First-principles data

At the HSE06 level, O vacancy with added H near the amorphous ZrO₂/amorphous SiO₂ interface (0.3 Å from interface 1 on the amorphous ZrO₂ side) (remark: one site in one model; the passivant doesn't stay bonded at the defect; this method missed its lab check) shows an isotropic Zr-91 hyperfine coupling of the atom with the most spin (charge state +2) of 0.7 MHz.
At the HSE06 level, H interstitial near the o-Hf₀.₅Zr₀.₅O₂(100)/a-Al₂O₃ interface (1.4 Å into the orthorhombic Hf0.5Zr0.5O2 from interface 1, bonded to 1 O + 1 Zr at charge +1, bonded to 2 Hf + 1 Zr at charge -2) (remark: one site in one model; the H stays a proton, with its electrons on the stack's own atoms; this method missed its lab check) shows an isotropic Zr-91 hyperfine coupling of the atom with the most spin (charge state 0) of 47.1 MHz.
According to HSE06, interstitial H near the interface of ZrO₂/SiO₂ on Si(001) (0.4 Angstrom into the amorphous ZrO₂ layer from interface 2, the first SiO₂–ZrO₂ interface, bonded to 1 O at charge +1, to 2 Zr at charge -1) (remark: one site in one model; the H stays a proton, with its electrons on the stack's own atoms; this method missed its lab check) has an isotropic Zr-91 hyperfine coupling of the atom with the most spin (charge state 0) of -93.5 MHz.